| compound | symmetry | case | method | result |
|---|---|---|---|---|
| Cs2PdCl4 (cesium tetrachloropalladate(II)) | P4/mmm, No. 123 | rubidium at the cesium position, x_Rb = 25% | HSE06 | lattice constant a 7.543 Å; lattice constant c 4.625 Å; mean distance from the doped site to its 8 nearest neighbours 3.469 Å; change in volume per atom -3.100 % |
| Ga4Al3N3P4 | Cm, No. 8 | - | r²SCAN | lattice constant a 6.139 Å; lattice constant b 3.545 Å; lattice constant c 20.59 Å |